Relaxed structures from a DFT study of the reaction OH* + tBuOH → OtBu* + H2O (surface group's replacement) on hydroxylated monoclinic HfO2(-111), with 2.3 terminal OH and 2.3 bridging OH per nm²

They can include metastable forms, forms that only their symmetry keeps from distorting, and reference structures, such as a clean host or a free molecule. Many lattices were held, and may come from another functional. Learned potentials proposed many of the starting structures, and made any amorphous part.

A slab (4 C, 20 H, 36 Hf and 78 O atoms), relaxed in r2SCAN+rVV10 with the first 45 atoms held:
138
Lattice="11.8704 0 0 -4.9449 11.0328 0 0 0 27.5" pbc="T T F"
H 5.751 0.775 6.004
H 0.148 4.439 6
H 6.411 8.122 6.001
O 6.536 0.742 6.556
O 0.933 4.409 6.553
O 7.196 8.091 6.554
H 7.313 2.317 6.789
H 1.708 5.995 6.787
H -3.897 9.674 6.787
O 7.827 3.063 7.194
O 2.221 6.74 7.193
O -3.384 10.418 7.194
O 10.59 0.437 7.717
O 4.985 4.115 7.717
O -0.62 7.793 7.717
O 4.18 0.523 7.891
O -1.425 4.201 7.891
O 4.84 7.878 7.891
O 1.743 1.992 8.309
Hf 9.5 2.307 8.263
O 8.008 5.67 8.308
Hf 3.895 5.984 8.263
O 2.403 9.348 8.307
Hf -1.71 9.662 8.263
Hf 6.26 0.164 8.485
O 8.253 0.694 8.528
Hf 3.756 2.563 8.468
Hf 0.655 3.841 8.484
O 2.648 4.372 8.528
Hf -1.849 6.241 8.467
Hf 6.92 7.519 8.484
O -2.957 8.05 8.527
Hf 4.416 9.918 8.467
Hf 0.508 0.409 8.787
Hf 6.774 4.087 8.787
Hf 1.168 7.764 8.787
O 5.817 2.115 9.188
O 0.213 5.793 9.187
O 6.478 9.47 9.187
O -0.555 2.245 9.378
O 5.71 5.923 9.378
O 0.105 9.6 9.378
O 8.502 3.201 9.728
O 2.897 6.879 9.728
O -2.708 10.556 9.728
O 3.699 2.766 10.436
O -1.906 6.447 10.436
O 4.359 10.119 10.435
O 6.611 0.15 10.781
O 1.005 3.829 10.783
O 7.272 7.504 10.785
O 0.207 0.298 10.937
O 6.472 3.975 10.937
O 0.866 7.653 10.938
Hf 5.49 1.979 11.294
Hf -0.116 5.657 11.294
Hf 6.153 9.333 11.295
Hf -0.269 2.278 11.542
Hf 5.997 5.954 11.543
Hf 0.392 9.634 11.542
O 4.223 0.414 11.619
O -1.381 4.09 11.618
O 4.887 7.767 11.624
O 9.622 1.683 11.671
O 4.016 5.362 11.671
O -1.584 9.039 11.68
Hf 8.51 3.493 11.751
Hf 2.905 7.173 11.751
Hf -2.701 10.85 11.752
Hf 8.358 0.117 11.984
Hf 2.753 3.796 11.984
Hf -2.852 7.474 11.991
O 1.766 1.798 12.351
O 8.034 5.473 12.353
O 2.431 9.151 12.352
O 7.235 1.948 12.504
O 1.63 5.629 12.503
O -3.969 9.305 12.501
O 4.549 3.014 12.841
O -1.063 6.683 12.844
O 5.211 10.373 12.837
O -0.282 2.528 13.575
O 5.98 6.191 13.575
O 0.398 9.908 13.569
O 8.794 3.522 13.918
O 3.189 7.207 13.92
O -2.426 10.89 13.925
O 2.421 3.658 14.08
O -3.196 7.324 14.092
O 3.087 11.01 14.082
Hf 1.463 1.685 14.507
Hf 7.731 5.355 14.505
Hf 2.123 9.041 14.509
O 5.591 1.397 14.729
O -0.014 5.065 14.734
O 6.247 8.741 14.697
Hf 7.585 1.927 14.796
Hf 4.489 3.216 14.805
Hf 1.978 5.606 14.797
Hf -1.12 6.884 14.809
Hf -3.617 9.283 14.813
Hf 5.153 10.564 14.801
O 0.236 0.093 15.012
Hf -1.265 3.466 15.034
O 6.505 3.771 15.014
Hf 5 7.15 15.021
O 0.898 7.448 15.001
Hf -0.605 10.831 15.024
O -1.531 8.918 15.317
O 9.656 1.568 15.402
O 4.05 5.25 15.399
O 3.262 1.672 15.563
O -2.347 5.325 15.57
O 3.924 9.018 15.572
O 0.412 2.714 16.098
O 6.679 6.403 16.096
O 1.062 10.071 16.096
H 0.928 3.471 16.492
H 7.192 7.165 16.47
H 1.579 10.824 16.496
O 7.296 1.326 16.724
O 1.69 5.007 16.725
O -3.892 8.749 16.725
H 8.09 1.282 17.264
H 2.483 4.964 17.267
H -1.78 10.303 17.537
H -1.461 7.909 17.652
H 1.576 0.029 17.843
C -3.35 8.898 18.033
H -2.79 6.806 18.106
C -2.685 10.268 18.157
C -2.337 7.784 18.296
H 6.619 9.579 18.805
H 6.861 7.824 18.91
C 7.353 8.796 19.014
H -2.371 10.466 19.185
H -1.991 7.808 19.333
H 7.692 8.903 20.048

A slab (4 C, 20 H, 36 Hf and 78 O atoms), relaxed in r2SCAN+rVV10 with the first 45 atoms held:
138
Lattice="11.8704 0 0 -4.9449 11.0328 0 0 0 27.5" pbc="T T F"
H 5.751 0.775 6.004
H 0.148 4.439 6
H 6.411 8.122 6.001
O 6.536 0.742 6.556
O 0.933 4.409 6.553
O 7.196 8.091 6.554
H 7.313 2.317 6.789
H 1.708 5.995 6.787
H -3.897 9.674 6.787
O 7.827 3.063 7.194
O 2.221 6.74 7.193
O -3.384 10.418 7.194
O 10.59 0.437 7.717
O 4.985 4.115 7.717
O -0.62 7.793 7.717
O 4.18 0.523 7.891
O -1.425 4.201 7.891
O 4.84 7.878 7.891
O 1.743 1.992 8.309
Hf 9.5 2.307 8.263
O 8.008 5.67 8.308
Hf 3.895 5.984 8.263
O 2.403 9.348 8.307
Hf -1.71 9.662 8.263
Hf 6.26 0.164 8.485
O 8.253 0.694 8.528
Hf 3.756 2.563 8.468
Hf 0.655 3.841 8.484
O 2.648 4.372 8.528
Hf -1.849 6.241 8.467
Hf 6.92 7.519 8.484
O -2.957 8.05 8.527
Hf 4.416 9.918 8.467
Hf 0.508 0.409 8.787
Hf 6.774 4.087 8.787
Hf 1.168 7.764 8.787
O 5.817 2.115 9.188
O 0.213 5.793 9.187
O 6.478 9.47 9.187
O -0.555 2.245 9.378
O 5.71 5.923 9.378
O 0.105 9.6 9.378
O 8.502 3.201 9.728
O 2.897 6.879 9.728
O -2.708 10.556 9.728
O 3.7 2.766 10.436
O -1.906 6.449 10.436
O 4.357 10.118 10.435
O 6.611 0.151 10.781
O 1.005 3.829 10.784
O 7.271 7.502 10.786
O 0.206 0.299 10.936
O 6.473 3.975 10.938
O 0.866 7.654 10.938
Hf 5.491 1.978 11.294
Hf -0.116 5.657 11.294
Hf 6.151 9.334 11.296
Hf -0.269 2.278 11.541
Hf 5.997 5.954 11.543
Hf 0.393 9.634 11.544
O 4.225 0.413 11.618
O -1.381 4.091 11.615
O 4.887 7.767 11.627
O 9.622 1.685 11.67
O 4.017 5.361 11.67
O -1.582 9.038 11.681
Hf 8.511 3.493 11.751
Hf 2.905 7.173 11.751
Hf -2.699 10.849 11.751
Hf 8.358 0.118 11.984
Hf 2.754 3.797 11.983
Hf -2.852 7.474 11.991
O 1.768 1.797 12.349
O 8.037 5.473 12.355
O 2.429 9.151 12.352
O 7.236 1.948 12.506
O 1.631 5.628 12.504
O -3.967 9.306 12.494
O 4.551 3.012 12.842
O -1.063 6.683 12.845
O 5.208 10.38 12.832
O -0.279 2.536 13.572
O 5.981 6.179 13.576
O 0.394 9.904 13.573
O 8.796 3.524 13.92
O 3.19 7.206 13.917
O -2.42 10.884 13.925
O 2.423 3.657 14.078
O -3.197 7.327 14.096
O 3.087 11.009 14.083
Hf 1.467 1.686 14.498
Hf 7.735 5.353 14.506
Hf 2.124 9.039 14.51
O 5.592 1.394 14.739
O -0.011 5.065 14.739
O 6.237 8.738 14.661
Hf 7.586 1.925 14.801
Hf 4.492 3.214 14.806
Hf 1.981 5.604 14.798
Hf -1.117 6.887 14.811
Hf -3.621 9.285 14.805
Hf 5.15 10.561 14.799
O 0.234 0.096 14.982
Hf -1.263 3.466 15.034
O 6.508 3.769 15.02
Hf 5 7.152 15.013
O 0.902 7.446 15
Hf -0.604 10.821 15.035
O -1.531 8.911 15.337
O 9.66 1.568 15.4
O 4.052 5.248 15.397
O 3.262 1.669 15.563
O -2.344 5.33 15.573
O 3.925 9.014 15.574
O 0.414 2.704 16.097
O 6.68 6.411 16.097
O 1.07 10.068 16.098
H 0.932 3.46 16.492
H 7.191 7.153 16.499
H 1.589 10.821 16.497
O 7.306 1.317 16.727
O 1.695 5 16.725
O -3.925 8.853 16.723
H 8.104 1.268 17.262
H 2.49 4.958 17.265
H 11.561 0.008 17.535
H 2.158 0.141 17.465
C -3.915 9.408 18.028
H -1.785 9.785 17.985
H 5.794 9.536 18.053
C 6.655 10.191 18.227
C -2.71 10.338 18.172
H -2.909 7.682 18.845
H 7.192 7.588 18.916
C 8.05 8.258 19.026
H 6.579 10.587 19.244
H -2.659 10.77 19.176
H -3.801 8.627 20.055

A slab (4 C, 20 H, 36 Hf and 78 O atoms), relaxed in r2SCAN+rVV10 with the first 45 atoms held:
138
Lattice="11.8704 0 0 -4.9449 11.0328 0 0 0 27.5" pbc="T T F"
H 5.751 0.775 6.004
H 0.148 4.439 6
H 6.411 8.122 6.001
O 6.536 0.742 6.556
O 0.933 4.409 6.553
O 7.196 8.091 6.554
H 7.313 2.317 6.789
H 1.708 5.995 6.787
H -3.897 9.674 6.787
O 7.827 3.063 7.194
O 2.221 6.74 7.193
O -3.384 10.418 7.194
O 10.59 0.437 7.717
O 4.985 4.115 7.717
O -0.62 7.793 7.717
O 4.18 0.523 7.891
O -1.425 4.201 7.891
O 4.84 7.878 7.891
O 1.743 1.992 8.309
Hf 9.5 2.307 8.263
O 8.008 5.67 8.308
Hf 3.895 5.984 8.263
O 2.403 9.348 8.307
Hf -1.71 9.662 8.263
Hf 6.26 0.164 8.485
O 8.253 0.694 8.528
Hf 3.756 2.563 8.468
Hf 0.655 3.841 8.484
O 2.648 4.372 8.528
Hf -1.849 6.241 8.467
Hf 6.92 7.519 8.484
O -2.957 8.05 8.527
Hf 4.416 9.918 8.467
Hf 0.508 0.409 8.787
Hf 6.774 4.087 8.787
Hf 1.168 7.764 8.787
O 5.817 2.115 9.188
O 0.213 5.793 9.187
O 6.478 9.47 9.187
O -0.555 2.245 9.378
O 5.71 5.923 9.378
O 0.105 9.6 9.378
O 8.502 3.201 9.728
O 2.897 6.879 9.728
O -2.708 10.556 9.728
O 3.696 2.769 10.429
O -1.899 6.433 10.434
O 4.36 10.114 10.44
O 6.613 0.143 10.788
O 1.006 3.835 10.78
O 7.27 7.524 10.802
O 0.204 0.287 10.938
O 6.467 3.982 10.947
O 0.862 7.653 10.938
Hf 5.498 1.987 11.286
Hf -0.102 5.652 11.293
Hf 6.134 9.333 11.284
Hf -0.271 2.279 11.54
Hf 0.383 9.628 11.549
O 4.226 0.411 11.59
O -1.376 4.087 11.618
Hf 5.991 5.97 11.616
O 4.877 7.772 11.61
O 9.627 1.669 11.674
Hf 8.509 3.49 11.748
O 4.023 5.369 11.705
O -1.609 9.037 11.671
Hf -2.685 10.877 11.727
Hf 2.912 7.177 11.77
Hf 8.355 0.116 11.988
Hf 2.753 3.8 11.98
Hf -2.84 7.441 11.966
O 1.756 1.805 12.322
O 8.048 5.467 12.329
O 2.407 9.156 12.36
O 7.234 1.954 12.489
O 1.638 5.637 12.503
O -3.985 9.311 12.542
O 4.531 2.99 12.821
O -1.052 6.678 12.842
O 5.227 10.323 12.873
O -0.299 2.507 13.574
O 6.037 6.287 13.63
O 0.314 9.841 13.59
O 8.795 3.513 13.91
O -2.399 10.912 13.861
O 3.186 7.239 13.981
O 8.014 0.007 14.05
O 2.376 3.631 14.057
O -3.169 7.329 14.063
Hf 1.471 1.706 14.492
Hf 7.712 5.346 14.484
Hf 2.109 9.046 14.508
Hf -3.631 9.311 14.602
O 5.582 1.355 14.712
O -0.015 5.072 14.718
Hf 7.574 1.917 14.794
Hf 4.476 3.197 14.782
Hf 2.003 5.612 14.791
Hf -1.122 6.868 14.81
Hf 5.161 10.608 14.832
O 0.282 0.099 15.012
Hf -1.264 3.477 15.029
O 6.501 3.737 14.995
O 0.86 7.46 15.019
O 6.337 8.79 15.088
Hf -0.629 10.831 15.051
O 4.06 5.157 15.212
Hf 4.941 7.181 15.304
O 9.653 1.572 15.425
O -1.764 8.971 15.488
O 3.903 9.144 15.51
O 3.25 1.646 15.572
O -2.334 5.32 15.557
O 0.42 2.731 16.086
O 6.793 6.312 16.095
O 1.032 10.07 16.099
H 0.95 3.466 16.496
H 1.551 10.828 16.496
O 7.28 1.301 16.719
O 1.748 5.033 16.714
H 6.678 5.903 16.957
H 2.554 5.138 17.235
O 4.311 6.978 17.157
H 8.072 1.243 17.262
H 2.658 9.013 17.796
H 5.115 9.416 17.919
H 1.981 7.445 18.257
C 4.132 7.563 18.436
C 2.742 8.19 18.506
H 6.207 8.182 18.578
C 5.209 8.623 18.667
H 3.488 5.691 19.315
H 5.239 5.967 19.4
C 4.26 6.45 19.475
H 2.539 8.573 19.511
H 5.115 9.073 19.659
H 4.146 6.841 20.491

A slab (4 C, 20 H, 36 Hf and 78 O atoms), relaxed in r2SCAN+rVV10 with the first 45 atoms held:
138
Lattice="11.8704 0 0 -4.9449 11.0328 0 0 0 27.5" pbc="T T F"
H 5.751 0.775 6.004
H 0.148 4.439 6
H 6.411 8.122 6.001
O 6.536 0.742 6.556
O 0.933 4.409 6.553
O 7.196 8.091 6.554
H 7.313 2.317 6.789
H 1.708 5.995 6.787
H -3.897 9.674 6.787
O 7.827 3.063 7.194
O 2.221 6.74 7.193
O -3.384 10.418 7.194
O 10.59 0.437 7.717
O 4.985 4.115 7.717
O -0.62 7.793 7.717
O 4.18 0.523 7.891
O -1.425 4.201 7.891
O 4.84 7.878 7.891
O 1.743 1.992 8.309
Hf 9.5 2.307 8.263
O 8.008 5.67 8.308
Hf 3.895 5.984 8.263
O 2.403 9.348 8.307
Hf -1.71 9.662 8.263
Hf 6.26 0.164 8.485
O 8.253 0.694 8.528
Hf 3.756 2.563 8.468
Hf 0.655 3.841 8.484
O 2.648 4.372 8.528
Hf -1.849 6.241 8.467
Hf 6.92 7.519 8.484
O -2.957 8.05 8.527
Hf 4.416 9.918 8.467
Hf 0.508 0.409 8.787
Hf 6.774 4.087 8.787
Hf 1.168 7.764 8.787
O 5.817 2.116 9.188
O 0.213 5.793 9.187
O 6.478 9.47 9.187
O -0.556 2.245 9.378
O 5.71 5.923 9.378
O 0.104 9.6 9.378
O 8.502 3.201 9.728
O 2.897 6.879 9.728
O -2.708 10.556 9.728
O 3.698 2.765 10.436
O -1.906 6.447 10.436
O 4.359 10.118 10.435
O 6.61 0.15 10.781
O 1.004 3.828 10.784
O 7.271 7.503 10.785
O 0.207 0.298 10.937
O 6.472 3.975 10.937
O 0.866 7.653 10.938
Hf 5.489 1.978 11.294
Hf -0.117 5.657 11.294
Hf 6.153 9.333 11.295
Hf -0.269 2.278 11.542
Hf 5.996 5.954 11.543
Hf 0.392 9.633 11.542
O 4.224 0.414 11.62
O -1.381 4.09 11.619
O 4.887 7.767 11.626
O 9.622 1.684 11.672
O 4.016 5.361 11.672
O -1.584 9.039 11.681
Hf 8.51 3.494 11.751
Hf 2.905 7.173 11.751
Hf -2.701 10.849 11.752
Hf 8.358 0.117 11.983
Hf 2.752 3.796 11.985
Hf -2.852 7.474 11.991
O 1.766 1.797 12.352
O 8.034 5.473 12.353
O 2.43 9.15 12.352
O 7.236 1.948 12.504
O 1.63 5.628 12.504
O -3.97 9.305 12.501
O 4.549 3.014 12.841
O -1.062 6.683 12.845
O 5.211 10.375 12.835
O -0.283 2.527 13.575
O 5.979 6.188 13.575
O 0.397 9.906 13.569
O 8.794 3.523 13.917
O 3.188 7.207 13.92
O -2.427 10.888 13.925
O 2.421 3.657 14.08
O -3.195 7.325 14.092
O 3.087 11.01 14.081
Hf 1.463 1.685 14.508
Hf 7.731 5.355 14.505
Hf 2.123 9.04 14.509
O 5.591 1.397 14.729
O -0.015 5.066 14.734
O 6.245 8.74 14.693
Hf 7.586 1.926 14.796
Hf 4.49 3.215 14.806
Hf 1.979 5.606 14.797
Hf -1.12 6.885 14.81
Hf -3.618 9.283 14.814
Hf 5.152 10.563 14.8
O 0.235 0.093 15.015
Hf -1.265 3.466 15.034
O 6.505 3.77 15.015
Hf 5 7.15 15.02
O 0.898 7.448 15.003
Hf -0.605 10.83 15.024
O -1.533 8.919 15.326
O 9.656 1.568 15.401
O 4.049 5.249 15.399
O 3.262 1.67 15.564
O -2.347 5.327 15.571
O 3.924 9.018 15.572
O 0.412 2.714 16.098
O 6.678 6.404 16.095
O 1.063 10.072 16.095
H 0.928 3.473 16.491
H 7.192 7.168 16.468
H 1.581 10.828 16.493
O 7.296 1.322 16.722
O 1.689 5.005 16.724
O -3.901 8.748 16.723
H 8.091 1.274 17.261
H 2.483 4.96 17.265
H -1.855 10.352 17.569
H -1.48 7.954 17.691
H 1.482 0.035 17.864
C -3.393 8.905 18.043
H -2.791 6.825 18.128
C -2.762 10.29 18.182
C -2.362 7.813 18.324
H 6.543 9.54 18.769
H 6.826 7.79 18.881
C 7.291 8.774 18.996
H -2.463 10.489 19.214
H -2.033 7.845 19.367
H 7.602 8.89 20.037

A slab (4 C, 20 H, 36 Hf and 78 O atoms), relaxed in r2SCAN+rVV10 with the first 45 atoms held:
138
Lattice="11.8704 0 0 -4.9449 11.0328 0 0 0 27.5" pbc="T T F"
H 5.751 0.775 6.004
H 0.148 4.439 6
H 6.411 8.122 6.001
O 6.536 0.742 6.556
O 0.933 4.409 6.553
O 7.196 8.091 6.554
H 7.313 2.317 6.789
H 1.708 5.995 6.787
H -3.897 9.674 6.787
O 7.827 3.063 7.194
O 2.221 6.74 7.193
O -3.384 10.418 7.194
O 10.59 0.437 7.717
O 4.985 4.115 7.717
O -0.62 7.793 7.717
O 4.18 0.523 7.891
O -1.425 4.201 7.891
O 4.84 7.878 7.891
O 1.743 1.992 8.309
Hf 9.5 2.307 8.263
O 8.008 5.67 8.308
Hf 3.895 5.984 8.263
O 2.403 9.348 8.307
Hf -1.71 9.662 8.263
Hf 6.26 0.164 8.485
O 8.253 0.694 8.528
Hf 3.756 2.563 8.468
Hf 0.655 3.841 8.484
O 2.648 4.372 8.528
Hf -1.849 6.241 8.467
Hf 6.92 7.519 8.484
O -2.957 8.05 8.527
Hf 4.416 9.918 8.467
Hf 0.508 0.409 8.787
Hf 6.774 4.087 8.787
Hf 1.168 7.764 8.787
O 5.817 2.115 9.188
O 0.213 5.793 9.187
O 6.478 9.47 9.187
O -0.555 2.245 9.378
O 5.71 5.923 9.378
O 0.105 9.6 9.378
O 8.502 3.201 9.728
O 2.897 6.879 9.728
O -2.708 10.556 9.728
O 3.697 2.769 10.429
O -1.899 6.434 10.433
O 4.36 10.114 10.44
O 6.613 0.143 10.789
O 1.006 3.835 10.779
O 7.27 7.525 10.802
O 0.204 0.287 10.938
O 6.467 3.981 10.946
O 0.862 7.653 10.938
Hf 5.498 1.988 11.286
Hf -0.102 5.652 11.293
Hf 6.135 9.334 11.284
Hf -0.271 2.279 11.54
Hf 0.383 9.628 11.549
O 4.227 0.411 11.589
O -1.375 4.087 11.617
Hf 5.991 5.97 11.615
O 4.877 7.772 11.61
O 9.627 1.669 11.674
Hf 8.51 3.49 11.748
O 4.023 5.369 11.705
O -1.609 9.038 11.672
Hf -2.684 10.877 11.727
Hf 2.912 7.177 11.77
Hf 8.356 0.116 11.988
Hf 2.753 3.8 11.98
Hf -2.84 7.441 11.965
O 1.757 1.805 12.322
O 8.049 5.467 12.327
O 2.408 9.155 12.36
O 7.235 1.954 12.489
O 1.639 5.637 12.502
O -3.984 9.312 12.542
O 4.532 2.99 12.821
O -1.052 6.678 12.842
O 5.227 10.322 12.875
O -0.297 2.508 13.574
O 6.038 6.286 13.629
O 0.314 9.843 13.59
O 8.796 3.512 13.91
O -2.398 10.913 13.862
O 3.186 7.238 13.981
O 8.015 0.007 14.05
O 2.378 3.631 14.058
O -3.169 7.328 14.063
Hf 1.471 1.706 14.492
Hf 7.715 5.346 14.482
Hf 2.11 9.045 14.508
Hf -3.631 9.311 14.6
O 5.582 1.356 14.713
O -0.014 5.071 14.718
Hf 7.574 1.917 14.793
Hf 4.477 3.198 14.782
Hf 2.003 5.612 14.792
Hf -1.121 6.867 14.81
Hf 5.16 10.606 14.834
O 0.282 0.098 15.013
Hf -1.263 3.477 15.03
O 6.502 3.737 14.994
O 0.86 7.46 15.018
O 6.338 8.788 15.087
Hf -0.628 10.831 15.053
O 4.062 5.158 15.217
Hf 4.945 7.18 15.302
O 9.654 1.571 15.424
O -1.763 8.971 15.487
O 3.901 9.142 15.509
O 3.251 1.647 15.572
O -2.333 5.319 15.556
O 0.421 2.73 16.087
O 6.798 6.309 16.095
O 1.035 10.069 16.102
H 0.952 3.463 16.499
H 1.554 10.827 16.496
O 7.279 1.304 16.719
O 1.75 5.037 16.715
H 6.655 5.869 16.938
H 2.554 5.153 17.237
O 4.335 6.979 17.163
H 8.069 1.244 17.264
H 4.925 9.548 17.84
H 2.549 8.796 17.904
H 6.242 8.434 18.278
C 4.255 7.582 18.444
C 5.228 8.758 18.534
H 2.126 7.215 18.579
C 2.821 8.056 18.661
H 5.659 6.181 19.322
H 3.964 5.656 19.384
C 4.629 6.519 19.477
H 5.244 9.179 19.544
H 2.704 8.511 19.65
H 4.549 6.909 20.496
